DFT results

Q: What does ωB97X-D3(BJ) give for the reaction of Ni(CH2CHCH2)2 with CH3SH to form Ni(CH2CHCH2)(CH3S) and CH3CHCH2 in the gas phase?
A: The r_Ni–S (new bond in product 1) is 2.11 angstrom, the BO_Mayer(Ni–S) of the new bond in product 1 is 0.85, the Hirshfeld atomic charge of nickel in product 1 is 0.08 e, the H-C bond length in the second product (bond formed by the reaction) is 1.10 angstrom and the MBO(H–C) for the new bond in the second product is 0.96.